Simulation summary

| crystal | space group | system | theory | result | experiment |
|---|---|---|---|---|---|
| GeSi5 | P2/m | at 3 GPa | DFT-PBEsol | a-axis lattice constant 6.627 Å; lattice parameter b 3.831 Å; unit-cell parameter c 9.370 Å; mass per unit volume 2.974 g/cm³; average nearest-neighbor distance ⟨dNN⟩ 2.333 Å; shortest bond length from Ge to its first coordination sphere 2.360 Å | - |
| tetragonal rutile tin dioxide | - | at 4.5 GPa | DFT-PBE | a-axis lattice constant 4.768 Å; unit-cell parameter c 3.216 Å; mass per unit volume 6.847 g/cm³; average nearest-neighbor distance ⟨dNN⟩ 2.064 Å; mean bond length between the Sn site and its 6 nearest neighbours 2.070 Å | SnO2 (cassiterite, P42/mnm) at ambient pressure: density = 6.99 g/cm³ (gem-quality mineral); SnO2 (tetragonal, P42/mnm) at ambient pressure: a = 4.737, c = 3.185 Å |
| Mg5Au | R32 | - | DFT-PBEsol | a-axis lattice constant 5.298 Å; unit-cell parameter c 14.64 Å; mass per unit volume 4.457 g/cm³; average nearest-neighbor distance ⟨dNN⟩ 3.002 Å | - |
| spinel cadmium aluminum selenide | - | - | DFT-PBE | a-axis lattice constant 10.96 Å; mass per unit volume 4.861 g/cm³; average nearest-neighbor distance ⟨dNN⟩ 2.603 Å | a = 10.77 Å (spinel, phase made at 4.5 GPa and 400 C), density = 5.13 g/cm³ (spinel, high-pressure phase, made at 4.5 GPa and 400 C, X-ray density) |